Simulation summary

Q: What does rev-vdW-DF2 give for N adatom on the Ir(211) surface with an initial F areal density of 11.0 nm⁻² (lateral cell area: 1.09 nm²) (remark: the layer rearranges into a higher form than its reference, and a lower one may exist)?
A: The shortest N–Ir bond length between adsorbate and surface is 1.83 angstrom.